TaRhAuZn [P4mm], 197Au Mössbauer spectrum / r²SCAN / quadrupole splitting (QS) at the Au site -0.91 mm/s / Vzz at the Au nucleus -8.57 ×10²¹ V/m² / (Vxx − Vyy)/Vzz at the Au site 0.00
Y3Mg3IrPdCu [P-6], 193Ir Mössbauer spectrum / r²SCAN / quadrupole splitting (QS) at the Ir site 3.66 mm/s / Vzz at the Ir nucleus 23.7 ×10²¹ V/m² / (Vxx − Vyy)/Vzz at the Ir site 0.00
Pt2Ag3Au2 [C2/m], 197Au Mössbauer spectrum / r²SCAN / quadrupole splitting (QS) at the Au site -0.65 mm/s / Vzz at the Au nucleus -5.91 ×10²¹ V/m² / (Vxx − Vyy)/Vzz at the Au site 0.45
scandium gold silicide (Sc2AuSi2) [C2/m], 197Au Mössbauer spectrum / r²SCAN / quadrupole splitting (QS) at the Au site 1.61 mm/s / Vzz at the Au nucleus 14.5 ×10²¹ V/m² / (Vxx − Vyy)/Vzz at the Au site 0.51